Computed values

formula	system	theory	remark	result
Ti$_{5}$Si$_{3}$–Si(001) interface, with Te segregated at the interface	-	r²SCAN	-	interfacial energy 1.03 J m⁻²
Si$_{3}$Ge(112) [P$\bar{4}$m2] [diamond structure (110)] deposited on GdAlO$_{3}$(001) [Pnma]	-	r2SCAN+rVV10 with HSE06 band edges	4f levels left out	valence band offset E$_{v}$(film) − E$_{v}$(substrate) 4.71 eV; conduction band offset E$_{c}$(film) − E$_{c}$(substrate) -1.30 eV
β-Al0.25In0.25Ga1.5O3/β-Al1.5In0.25Ga0.25O3 on β-Al0.25In0.25Ga1.5O3(010)	-	a dielectric-dependent hybrid with spin–orbit coupling	this method failed a lab check: barrier for holes	valence band offset E$_{v}$(first layer) − E$_{v}$(second layer) 0.196 eV
Zn(0001) on Si2N2O(010) (sinoite structure)	-	r2SCAN+rVV10 with HSE06 band edges	-	electron Schottky barrier 4.07 eV
Bi-for-Si substitution at the TiSi$_{2}$(010)/Si(001) interface, TiSi$_{2}$ in the C54 phase	incorporated dose: 1.35x10^14 at/cm2	r²SCAN	the contact is strongly strained; the reference site may not be converged; an idealized interface; this method failed its lab check	segregation energy from bulk Si -1.14 eV; interface segregation energy relative to bulk C54-TiSi$_{2}$ -1.17 eV; energy cost of moving the dopant from bulk silicon into bulk C54-phase TiSi$_{2}$ 0.03 eV
Nb$_{5}$Te$_{4}$(100) [I4/m]/InGaSb$_{2}$(112) [P$\bar{4}$m2] [zincblende (110)] stack	-	r2SCAN+rVV10 with HSE06 band edges	this method failed a lab check: a barrier's change between two metals on one substrate	electron Schottky barrier -0.02 eV; hole Schottky barrier 0.13 eV
Fm-3m TbTe(100) on P42/nmc ZrO2(101)	-	r2SCAN+rVV10	this method failed a lab check: work of separation	ideal work of separation 0.90 J m⁻²
Ti$_{5}$Si$_{3}$(0001) [P6$_{3}$/mcm]/GaP(111)B [F$\bar{4}$3m] stack	-	r2SCAN+rVV10 with HSE06 band edges	this method failed a lab check: a barrier's change between two metals on one substrate	electron Schottky barrier 1.26 eV; hole Schottky barrier 0.95 eV
a-Al$_{2}$O$_{3}$ covered by largely disordered AgAl, interfacial oxygen 7 nm⁻²	-	r²SCAN	a learned potential made the glass	Φ$_{m}$,vac (separated metal slab) 4.704 eV
R-3m Ba2PCl(10-14) on Pn-3m Ag2O(100)	-	r2SCAN+rVV10	-	minimum interfacial distance 2.37 angstrom; interfacial dipole energy -1.01 eV
Fe(110) on YF3(010) (β-YF3 structure)	-	r2SCAN+rVV10	-	vertical distance across the interface 2.19 angstrom
MoSSe on PdS2	-	HSE06 with r2SCAN's spin-orbit shift	-	calculated E$_{g}$(bottom layer) 2.214 eV; calculated E$_{g}$(top layer) 1.938 eV